Task: estimate the r2SCAN+rVV10 result for Au3Cs6H2Br (C2/m).
Answer: bromine 4p occupation number per atom 5.8 and band center ε_4p − E_VBM of occupied Br states -2.27 eV

Q: What does r2SCAN+rVV10 give for RbLiTcBr6 (P-31c)?
A: The rubidium 4p occupation number per atom is 6.0, the band center ε_4p − E_VBM of occupied Rb states is -9.43 eV, the technetium 4d occupation number per atom is 5.3, the band center ε_4d − E_VBM of occupied Tc states is -2.63 eV, the bromine 4p occupation number per atom is 5.4 and the band center ε_4p − E_VBM of occupied Br states is -1.59 eV.

Task: estimate the r2SCAN result for Pr3Pt3Sb4 (I-43d).
Answer: antimony 5p occupation number per atom 3.5 and Sb 5p-band center vs. E_F (occupied states) -2.71 eV

Task: estimate the r2SCAN result for Fe2ZrSiC (Cmcm).
Answer: carbon 2p occupation number per atom 3.4 and C 2p-band center vs. E_F (occupied states) -4.27 eV

Task: estimate the r2SCAN result for Ba2Al2Ge3 (C2/m).
Answer: germanium 4p occupation number per atom 3.5 and Ge 4p-band center vs. E_F (occupied states) -1.96 eV

Q: What does r2SCAN give for Pt15Pd4Ru (P4/mmm)?
A: The ruthenium 4d occupation number per atom is 7.0, the Ru 4d-band center vs. E_F (occupied states) is -3.21 eV, the palladium 4d occupation number per atom is 9.2, the Pd 4d-band center vs. E_F (occupied states) is -2.84 eV, the platinum 5d occupation number per atom is 8.9 and the Pt 5d-band center vs. E_F (occupied states) is -3.39 eV.

Task: estimate the r2SCAN result for Sc3O2Se2 (C2/m).
Answer: scandium 3d occupation number per atom 1.5, Sc 3d-band center vs. E_F (occupied states) -4.61 eV, oxygen 2p occupation number per atom 5.0, O 2p-band center vs. E_F (occupied states) -6.22 eV, selenium 4p occupation number per atom 4.8 and Se 4p-band center vs. E_F (occupied states) -4.52 eV

Task: estimate the r2SCAN result for Sr2Eu2SnF10 (I4/mmm).
Answer: tin 5p occupation number per atom 0.7, Sn 5p-band center vs. E_F (occupied states) -8.27 eV, fluorine 2p occupation number per atom 5.6 and F 2p-band center vs. E_F (occupied states) -7.64 eV

Task: estimate the r2SCAN result for Sn2Ir2RhMgY3 (Amm2).
Answer: tin 5s occupation number per atom 1.3, Sn 5s-band center vs. E_F (occupied states) -8.09 eV, tin 5p occupation number per atom 2.8 and Sn 5p-band center vs. E_F (occupied states) -3.24 eV

Task: estimate the r2SCAN result for SnTiMn2 (Fm-3m).
Answer: manganese 3d occupation number per atom 5.8, Mn 3d-band center vs. E_F (occupied states) -2.51 eV, titanium 3d occupation number per atom 3.1, Ti 3d-band center vs. E_F (occupied states) -1.35 eV, tin 5s occupation number per atom 1.4 and Sn 5s-band center vs. E_F (occupied states) -8.58 eV

Task: estimate the r2SCAN result for GaPd3Sr6 (P21/m).
Answer: palladium 4d occupation number per atom 9.7, Pd 4d-band center vs. E_F (occupied states) -2.79 eV, gallium 4s occupation number per atom 1.7, Ga 4s-band center vs. E_F (occupied states) -5.92 eV, gallium 4p occupation number per atom 3.0 and Ga 4p-band center vs. E_F (occupied states) -1.26 eV

Q: What does r2SCAN give for Sn3RhV12 (Pmmm)?
A: The tin 5p occupation number per atom is 3.2 and the Sn 5p-band center vs. E_F (occupied states) is -3.53 eV.

Q: What does r2SCAN+rVV10 give for C10H8HgI2N2S2 (C2/c)?
A: The nitrogen 2p occupation number per atom is 3.7, the band center ε_2p − E_VBM of occupied N states is -4.24 eV, the hydrogen 1s occupation number per atom is 0.7, the band center ε_1s − E_VBM of occupied H states is -5.99 eV, the mercury 5d occupation number per atom is 9.9 and the band center ε_5d − E_VBM of occupied Hg states is -5.45 eV.

Task: estimate the r2SCAN+rVV10 result for EuRbSiS4 (P212121).
Answer: sulfur 3p occupation number per atom 4.7 and S 3p-band center vs. E_F (occupied states) -1.89 eV

Q: What does r2SCAN give for UMg2Na2S6 (C2/m)?
A: The uranium 6d occupation number per atom is 2.9, the uranium 5f occupation number per atom is 2.8, the band center ε_5f − E_VBM of occupied U states is -1.10 eV, the sulfur 3p occupation number per atom is 4.8 and the band center ε_3p − E_VBM of occupied S states is -1.65 eV.

Q: What does r2SCAN+rVV10 give for GaCa6Sb2 (P-62m)?
A: The gallium 4s occupation number per atom is 1.6, the Ga 4s-band center vs. E_F (occupied states) is -6.02 eV, the gallium 4p occupation number per atom is 3.9, the Ga 4p-band center vs. E_F (occupied states) is -1.29 eV, the antimony 5s occupation number per atom is 1.8 and the Sb 5s-band center vs. E_F (occupied states) is -9.68 eV.

Q: What does r2SCAN give for Ga5Ge (Cmmm)?
A: The germanium 4p occupation number per atom is 2.4 and the Ge 4p-band center vs. E_F (occupied states) is -3.77 eV.

Q: What does r2SCAN give for AlCuLa (P-62m)?
A: The lanthanum 5d occupation number per atom is 2.4, the La 5d-band center vs. E_F (occupied states) is -2.17 eV, the lanthanum 4f occupation number per atom is 0.2, the La 4f-band center vs. E_F (occupied states) is -1.56 eV, the copper 3d occupation number per atom is 9.6 and the Cu 3d-band center vs. E_F (occupied states) is -3.45 eV.

Task: estimate the r2SCAN+rVV10 result for PbGa2At6 (R3).
Answer: gallium 4s occupation number per atom 1.2, band center ε_4s − E_VBM of occupied Ga states -6.18 eV, gallium 4p occupation number per atom 1.8, band center ε_4p − E_VBM of occupied Ga states -4.05 eV, lead 6s occupation number per atom 2.0 and band center ε_6s − E_VBM of occupied Pb states -7.67 eV

Task: estimate the r2SCAN+U result for rutile-type MnF2.
Answer: manganese 3d occupation number per atom 5.1, band center ε_3d − E_VBM of occupied Mn states -1.73 eV, fluorine 2p occupation number per atom 5.8 and band center ε_2p − E_VBM of occupied F states -4.50 eV

Q: What does r2SCAN+rVV10 give for C28H20Cl2F10P2Pt (P-1)?
A: The hydrogen 1s occupation number per atom is 0.7, the band center ε_1s − E_VBM of occupied H states is -5.78 eV, the chlorine 3p occupation number per atom is 5.5, the band center ε_3p − E_VBM of occupied Cl states is -2.00 eV, the fluorine 2p occupation number per atom is 5.1 and the band center ε_2p − E_VBM of occupied F states is -6.69 eV.

Task: estimate the r2SCAN result for RhScLa (P4/nmm).
Answer: lanthanum 5d occupation number per atom 2.4, La 5d-band center vs. E_F (occupied states) -1.77 eV, lanthanum 4f occupation number per atom 0.2, La 4f-band center vs. E_F (occupied states) -2.24 eV, scandium 3d occupation number per atom 1.7 and Sc 3d-band center vs. E_F (occupied states) -1.78 eV

Task: estimate the r2SCAN result for AuFeNb2 (P4/mmm).
Answer: niobium 4d occupation number per atom 4.4, Nb 4d-band center vs. E_F (occupied states) -2.22 eV, iron 3d occupation number per atom 6.7, Fe 3d-band center vs. E_F (occupied states) -2.23 eV, gold 5d occupation number per atom 9.6 and Au 5d-band center vs. E_F (occupied states) -5.26 eV

Task: estimate the r2SCAN result for GaPd5La2 (I4mm).
Answer: gallium 4s occupation number per atom 1.2, Ga 4s-band center vs. E_F (occupied states) -7.07 eV, gallium 4p occupation number per atom 2.2 and Ga 4p-band center vs. E_F (occupied states) -2.59 eV